{"formula": "Pt2CsSe3", "sg": "#166", "xc": "r2SCAN+rVV10", "one-dimensional rms displacement of Cs atoms at 0 K [Å]": 0.051, "one-dimensional rms displacement of Pt atoms at 0 K [Å]": 0.033, "one-dimensional rms displacement of Se atoms at 0 K [Å]": 0.041}
{"formula": "Y3CuSiSe7", "sg": "P63", "xc": "DFT-r2SCAN", "one-dimensional rms displacement of Y atoms at 0 K [Å]": 0.043, "one-dimensional rms displacement of Cu atoms at 0 K [Å]": 0.052, "one-dimensional rms displacement of Si atoms at 0 K [Å]": 0.047, "one-dimensional rms displacement of Se atoms at 0 K [Å]": 0.042}
{"formula": "YPS4", "sg": "#2", "xc": "r2SCAN+rVV10", "one-dimensional rms displacement of Y atoms at 0 K [Å]": 0.045, "one-dimensional rms displacement of P atoms at 0 K [Å]": 0.049, "one-dimensional rms displacement of S atoms at 0 K [Å]": 0.056}
{"formula": "perovskite CrErO3", "xc": "r2SCAN+U", "one-dimensional rms displacement of Er atoms at 0 K [Å]": 0.030, "one-dimensional rms displacement of Cr atoms at 0 K [Å]": 0.034, "one-dimensional rms displacement of O atoms at 0 K [Å]": 0.052}
{"formula": "OsLi4H6", "sg": "#167", "xc": "DFT-r2SCAN", "one-dimensional rms displacement of Li atoms at 0 K [Å]": 0.098, "one-dimensional rms displacement of Os atoms at 0 K [Å]": 0.033, "one-dimensional rms displacement of H atoms at 0 K [Å]": 0.145}
{"formula": "ZnBeS2", "sg": "Cm", "xc": "DFT-r2SCAN", "one-dimensional rms displacement of Zn atoms at 0 K [Å]": 0.045, "one-dimensional rms displacement of Be atoms at 0 K [Å]": 0.068, "one-dimensional rms displacement of S atoms at 0 K [Å]": 0.047}
{"formula": "Ba3Si2P4", "sg": "#15", "xc": "r2SCAN+rVV10", "one-dimensional rms displacement of Ba atoms at 0 K [Å]": 0.042, "one-dimensional rms displacement of Si atoms at 0 K [Å]": 0.050, "one-dimensional rms displacement of P atoms at 0 K [Å]": 0.054}
{"formula": "BaGa2Se2S2", "sg": "Cccm", "xc": "r2SCAN+rVV10", "one-dimensional rms displacement of Ba atoms at 0 K [Å]": 0.043, "one-dimensional rms displacement of Ga atoms at 0 K [Å]": 0.045, "one-dimensional rms displacement of Se atoms at 0 K [Å]": 0.045, "one-dimensional rms displacement of S atoms at 0 K [Å]": 0.055}
{"formula": "K2MnS2", "sg": "Ibam", "xc": "r2SCAN+rVV10", "one-dimensional rms displacement of K atoms at 0 K [Å]": 0.065, "one-dimensional rms displacement of Mn atoms at 0 K [Å]": 0.050, "one-dimensional rms displacement of S atoms at 0 K [Å]": 0.060}
{"formula": "Ca3TeO6", "sg": "#148", "xc": "DFT-r2SCAN", "one-dimensional rms displacement of Ca atoms at 0 K [Å]": 0.049, "one-dimensional rms displacement of Te atoms at 0 K [Å]": 0.028, "one-dimensional rms displacement of O atoms at 0 K [Å]": 0.060}
{"formula": "PdCrSbO6", "sg": "P42nm", "xc": "r2SCAN+U", "one-dimensional rms displacement of Pd atoms at 0 K [Å]": 0.027, "one-dimensional rms displacement of Cr atoms at 0 K [Å]": 0.035, "one-dimensional rms displacement of Sb atoms at 0 K [Å]": 0.028, "one-dimensional rms displacement of O atoms at 0 K [Å]": 0.053}
{"formula": "Sn4Ni3", "sg": "#12", "xc": "DFT-r2SCAN", "one-dimensional rms displacement of Ni atoms at 0 K [Å]": 0.044, "one-dimensional rms displacement of Sn atoms at 0 K [Å]": 0.036}
{"formula": "orthorhombic TiLaO3", "xc": "r2SCAN+U", "one-dimensional rms displacement of La atoms at 0 K [Å]": 0.034, "one-dimensional rms displacement of Ti atoms at 0 K [Å]": 0.037, "one-dimensional rms displacement of O atoms at 0 K [Å]": 0.058}
{"formula": "InAgTeS", "sg": "#9", "xc": "r2SCAN+rVV10", "one-dimensional rms displacement of Ag atoms at 0 K [Å]": 0.056, "one-dimensional rms displacement of In atoms at 0 K [Å]": 0.044, "one-dimensional rms displacement of Te atoms at 0 K [Å]": 0.043, "one-dimensional rms displacement of S atoms at 0 K [Å]": 0.055}
{"formula": "AgSrBaSb", "sg": "#216", "xc": "r2SCAN+rVV10", "one-dimensional rms displacement of Ba atoms at 0 K [Å]": 0.042, "one-dimensional rms displacement of Sr atoms at 0 K [Å]": 0.049, "one-dimensional rms displacement of Ag atoms at 0 K [Å]": 0.057, "one-dimensional rms displacement of Sb atoms at 0 K [Å]": 0.043}
{"formula": "Al2CaGe2O8", "sg": "#147", "xc": "DFT-r2SCAN", "one-dimensional rms displacement of Ca atoms at 0 K [Å]": 0.049, "one-dimensional rms displacement of Al atoms at 0 K [Å]": 0.044, "one-dimensional rms displacement of Ge atoms at 0 K [Å]": 0.036, "one-dimensional rms displacement of O atoms at 0 K [Å]": 0.060}
{"formula": "Er6CsCI12", "sg": "#148", "xc": "r2SCAN+rVV10", "one-dimensional rms displacement of Cs atoms at 0 K [Å]": 0.058, "one-dimensional rms displacement of Er atoms at 0 K [Å]": 0.036, "one-dimensional rms displacement of C atoms at 0 K [Å]": 0.078, "one-dimensional rms displacement of I atoms at 0 K [Å]": 0.045}
{"formula": "TiYGe", "sg": "#139", "xc": "DFT-r2SCAN", "one-dimensional rms displacement of Y atoms at 0 K [Å]": 0.038, "one-dimensional rms displacement of Ti atoms at 0 K [Å]": 0.045, "one-dimensional rms displacement of Ge atoms at 0 K [Å]": 0.040}
{"formula": "Cs2S3", "sg": "#36", "xc": "r2SCAN+rVV10", "one-dimensional rms displacement of Cs atoms at 0 K [Å]": 0.051, "one-dimensional rms displacement of S atoms at 0 K [Å]": 0.066}
{"formula": "Fr2SrV4O12", "sg": "P4/mmm", "xc": "r2SCAN+U", "one-dimensional rms displacement of Fr atoms at 0 K [Å]": 0.040, "one-dimensional rms displacement of Sr atoms at 0 K [Å]": 0.043, "one-dimensional rms displacement of V atoms at 0 K [Å]": 0.041, "one-dimensional rms displacement of O atoms at 0 K [Å]": 0.071}
{"formula": "Tl3Co(NO2)6", "sg": "Fm-3", "xc": "r2SCAN+U", "one-dimensional rms displacement of Tl atoms at 0 K [Å]": 0.050, "one-dimensional rms displacement of Co atoms at 0 K [Å]": 0.041, "one-dimensional rms displacement of N atoms at 0 K [Å]": 0.059, "one-dimensional rms displacement of O atoms at 0 K [Å]": 0.078}
{"formula": "γ-BeLi2SiO4", "xc": "DFT-r2SCAN", "one-dimensional rms displacement of Li atoms at 0 K [Å]": 0.081, "one-dimensional rms displacement of Be atoms at 0 K [Å]": 0.058, "one-dimensional rms displacement of Si atoms at 0 K [Å]": 0.040, "one-dimensional rms displacement of O atoms at 0 K [Å]": 0.053}
{"formula": "Fe4O3F5", "sg": "Cmcm", "xc": "r2SCAN+U", "one-dimensional rms displacement of Fe atoms at 0 K [Å]": 0.040, "one-dimensional rms displacement of O atoms at 0 K [Å]": 0.056, "one-dimensional rms displacement of F atoms at 0 K [Å]": 0.061}
{"formula": "Zn2VO4", "sg": "Imma", "xc": "r2SCAN+U", "one-dimensional rms displacement of Zn atoms at 0 K [Å]": 0.042, "one-dimensional rms displacement of V atoms at 0 K [Å]": 0.039, "one-dimensional rms displacement of O atoms at 0 K [Å]": 0.053}
{"formula": "TlSb4F13", "sg": "#82", "xc": "DFT-r2SCAN", "one-dimensional rms displacement of Tl atoms at 0 K [Å]": 0.051, "one-dimensional rms displacement of Sb atoms at 0 K [Å]": 0.044, "one-dimensional rms displacement of F atoms at 0 K [Å]": 0.075}
{"formula": "WMg2CaN4", "sg": "#31", "xc": "DFT-r2SCAN", "one-dimensional rms displacement of Ca atoms at 0 K [Å]": 0.048, "one-dimensional rms displacement of Mg atoms at 0 K [Å]": 0.051, "one-dimensional rms displacement of W atoms at 0 K [Å]": 0.027, "one-dimensional rms displacement of N atoms at 0 K [Å]": 0.055}
{"formula": "Mg2Al3CrS8", "sg": "R-3m", "xc": "DFT-r2SCAN", "one-dimensional rms displacement of Mg atoms at 0 K [Å]": 0.055, "one-dimensional rms displacement of Al atoms at 0 K [Å]": 0.052, "one-dimensional rms displacement of Cr atoms at 0 K [Å]": 0.042, "one-dimensional rms displacement of S atoms at 0 K [Å]": 0.049}
{"formula": "Ca3Al2O6", "sg": "I4/mmm", "xc": "DFT-r2SCAN", "one-dimensional rms displacement of Ca atoms at 0 K [Å]": 0.047, "one-dimensional rms displacement of Al atoms at 0 K [Å]": 0.042, "one-dimensional rms displacement of O atoms at 0 K [Å]": 0.058}
{"formula": "CrMnZnS4", "sg": "#74", "xc": "DFT-r2SCAN", "one-dimensional rms displacement of Zn atoms at 0 K [Å]": 0.046, "one-dimensional rms displacement of Mn atoms at 0 K [Å]": 0.044, "one-dimensional rms displacement of Cr atoms at 0 K [Å]": 0.042, "one-dimensional rms displacement of S atoms at 0 K [Å]": 0.050}
{"formula": "Ru2SrO8", "sg": "#148", "xc": "DFT-r2SCAN", "one-dimensional rms displacement of Sr atoms at 0 K [Å]": 0.047, "one-dimensional rms displacement of Ru atoms at 0 K [Å]": 0.043, "one-dimensional rms displacement of O atoms at 0 K [Å]": 0.076}
{"formula": "P2O5", "sg": "#43", "xc": "DFT-r2SCAN", "one-dimensional rms displacement of P atoms at 0 K [Å]": 0.043, "one-dimensional rms displacement of O atoms at 0 K [Å]": 0.062}
{"formula": "Ba3P4O13", "sg": "P-1", "xc": "DFT-r2SCAN", "one-dimensional rms displacement of Ba atoms at 0 K [Å]": 0.040, "one-dimensional rms displacement of P atoms at 0 K [Å]": 0.044, "one-dimensional rms displacement of O atoms at 0 K [Å]": 0.064}